First-principles data

Calculations on hexagonal ZrTiCSe (P-6m2) with MACE-MPA-0 (machine-learned potential) yield a formation enthalpy of -1.1 eV atom⁻¹.